Simulation summary

## Mg3Pb3Cu4In4 [C2/m], C2/m ordering, 75% unlike pairs
DFT (r2SCAN) results
remark: doubtful: it includes the strain energy of another functional's geometry
total energy with respect to the C2/m configuration with 100% unlike-atom pairs: 11.48 meV per atom

## K4CdZnSn2 [C2/m], C2/m ordering, 33% unlike pairs
hybrid DFT (HSE06) results
remark: doubtful: it includes the strain energy of another functional's geometry
total energy with respect to the C2/m configuration with 100% unlike-atom pairs: -1.687 meV per atom

## Cs4MgCdSn2 [C2/m], C2/m ordering, 33% unlike pairs
DFT-PBEsol results
total energy with respect to the C2/m configuration with 100% unlike-atom pairs: 0.953 meV per atom